First-principles data

At the GGA-PBE level, Sn [Ia-3] shows an average DOS within approximately ±0.2 eV of the Fermi level of 0.273 states/eV per atom.